{"formula": "reaction CH₃CH₂I* → CH₂CH₂I* + H* on Ru(0001) precovered with 2.9 TMM per nm²", "case": "1.02 nm² cell, tmm: trimethylenemethane", "xc": "harmonic transition-state theory on rev-vdW-DF2", "remark": "this method missed its lab check on clean surfaces' barriers; an adsorbed state may be short-lived; further bonds break past the saddle", "log10 of the backward rate constant in site⁻¹ s⁻¹ at 300 °C and unit coverages": 10.2}
{"formula": "the reaction MoCp(CO)2(NO)* → Mo(cyclo[CCHCHCHCH])(CO)2(NO)* + H* on Mo(321)", "xc": "harmonic transition-state theory on r2SCAN+rVV10//rev-vdW-DF2", "remark": "the same calculation in rev-vdW-DF2 missed its lab check on barriers; an adsorbate's ring lies on the surface, and has nearly left its metal; it probably has a faster way to split", "log10 of the backward rate constant in site⁻¹ s⁻¹ at 300 °C and unit coverages": -4.9}
{"formula": "the reaction Ru(EtCp)2* → Ru(cyclo[C(CH2CH2)CHCHCHCH])(EtCp)* + H* on Al/Ru-terminated RuAl(110)", "xc": "harmonic transition-state theory on rev-vdW-DF2", "remark": "this method missed its lab check on barriers; an adsorbate's ring lies on the surface, and has nearly left its metal", "log10 of the backward rate constant in site⁻¹ s⁻¹ at 300 °C and unit coverages": -5.6}
{"formula": "reaction CuI* + H* → Cu* + HI* on Al-terminated θ-CuAl2(001) precovered with 19.2 H per nm²", "case": "1.46 nm² cell", "xc": "harmonic transition-state theory on r2SCAN+rVV10//rev-vdW-DF2", "remark": "the same calculation in rev-vdW-DF2 missed its lab check on clean surfaces' barriers; the surface itself rearranges; the layer rearranges into a higher form than its reference, and a lower one may exist; the path's real top is probably higher; only an estimate, as no saddle converged", "log10 of the backward rate constant in site⁻¹ s⁻¹ at 300 °C and unit coverages": 6.1}
{"formula": "reaction Mo(CH₃NCH₂)* → Mo* + CH₃NCH₂* on Si-terminated Mo₃Si(110) precovered with 17.7 Si per nm²", "case": "1.35 nm² cell", "xc": "harmonic transition-state theory on rev-vdW-DF2", "remark": "this method missed its lab check on clean surfaces' barriers; the surface itself rearranges; an adsorbed state may be short-lived; the barrier may be too high, as the path starts above the reactants' lowest state; the search may have missed a lower arrangement of the layer; only an estimate, as no saddle converged", "log10 of the backward rate constant in site⁻¹ s⁻¹ at 300 °C and unit coverages": 0.3}
{"formula": "Ir(cyclo[CCH₂CH₂CHCHCH₂CH₂CH])(MeCp)* ⟶ Ir(MeCp)* + cyclo[CCH₂CH₂CHCHCH₂CH₂CH]* over iridium(100)", "xc": "harmonic transition-state theory on RPBE//rev-vdW-DF2", "remark": "a much lower path may exist; no saddle, and the path may rise further", "log10 of the backward rate constant in site⁻¹ s⁻¹ at 300 °C and unit coverages": -4.1}
{"formula": "SiHCl₃* → SiHCl₂* + Cl* over Si-terminated NiSi₂(111) in the presence of 1.7 PF₃ per nm²", "case": "1.15 nm² cell", "xc": "harmonic transition-state theory on optB88-vdW//rev-vdW-DF2", "remark": "the same calculation in rev-vdW-DF2 missed its lab check on clean surfaces' barriers; an adsorbed state may be short-lived; DFT didn't follow the whole path", "log10 of the backward rate constant in site⁻¹ s⁻¹ at 300 °C and unit coverages": -1.1}
{"formula": "reaction Sc(cyclo[CCHCHCHCH])Cp2* → ScCp2* + cyclo[CCHCHCHCH]* on Sc/Si-terminated ScSi(010) (axes c < a < b)", "xc": "harmonic transition-state theory on RPBE//rev-vdW-DF2", "remark": "the saddle has no imaginary mode on a rigid slab; the barrier may be too low, as DFT didn't follow the whole path", "log10 of the backward rate constant in site⁻¹ s⁻¹ at 300 °C and unit coverages": 4.7}